Simulation summary

Compound & System & Method & Remark & Bond dissociation energy (BDE) at 0 K [eV] \\
\hline
gas-phase dissociation Si(NEtMe)(OMe)2 → Si(OMe)2 + NEtMe & - & PBE0-D3(BJ)//ωB97X-D3(BJ) & not checked against measurements & 1.95 \\
SnCl2(NH2) + NH2 dissociation channel of the isolated SnCl2(NH2)2 molecule & - & PBE0-D3(BJ)//ωB97X-D3(BJ) & not checked against measurements & 2.89 \\
gas-phase MnH2 fragmenting into MnH and atomic hydrogen & - & PBE0-D3(BJ)//ωB97X-D3(BJ) & not checked against measurements; a ground state's spin is unsure & 2.87 \\
gas-phase As(O)H2 fragmenting into As(O)H and atomic hydrogen & - & PBE0-D3(BJ)//ωB97X-D3(BJ) & not checked against measurements & 1.78 \\
gas-phase dissociation Nb(NtBu)H3 → Nb(NtBu)H2 + H & - & B2GP-PLYP-D3(BJ)//ωB97X-D3(BJ) & not checked against measurements & 3.03 \\
gas-phase ReO2F fragmenting into ReOF and atomic oxygen & - & B2GP-PLYP-D3(BJ)//ωB97X-D3(BJ) & not checked against measurements & 7.15 \\
TiF2(OH) + OH dissociation channel of the isolated TiF2(OH)2 molecule & - & ωB97M-V//ωB97X-D3(BJ) & not checked against measurements & 4.39 \\
the gas-phase dissociation FeOCl2 → FeOCl + Cl & - & PBE0-D3(BJ)//ωB97X-D3(BJ) & not checked against measurements; the double hybrid and the other functionals disagree; a ground state's spin is unsure & 2.32 \\
C2F5 + FCO dissociation channel of the isolated C2F5COF molecule & parent molecule: pentafluoropropionyl fluoride & PBE0-D3(BJ)//ωB97X-D3(BJ) & not checked against measurements & 3.53 \\
gas-phase dissociation SnH2(OMe2) → SnH(OMe2) + H & - & r2SCAN-D4//ωB97X-D3(BJ) & not checked against measurements & 2.68 \\
gas-phase monomerization of [LiI]2 & - & r2SCAN-D4//ωB97X-D3(BJ) & not checked against measurements & 1.86 \\
gas-phase SeBr(NH2) fragmenting into Se(NH2) and atomic bromine & - & PBE0-D3(BJ)//ωB97X-D3(BJ) & not checked against measurements & 2.16 \\
the gas-phase dissociation SnCl2(NMe3) → SnCl2 + NMe3 & - & ωB97M-V//ωB97X-D3(BJ) & not checked against measurements & 1.16 \\
gas-phase dissociation SnH3(vinyl) → SnH2(vinyl) + H & - & B2GP-PLYP-D3(BJ)//ωB97X-D3(BJ) & not checked against measurements & 3.11 \\
Ni(CO)3 + N2 dissociation channel of the isolated Ni(CO)3(N2) molecule & - & B2GP-PLYP-D3(BJ)//ωB97X-D3(BJ) & not checked against measurements & 0.71 \\
gas-phase RuBr(CO)4 fragmenting into Ru(CO)4 and atomic bromine & - & PBE0-D3(BJ)//ωB97X-D3(BJ) & not checked against measurements & 2.42 \\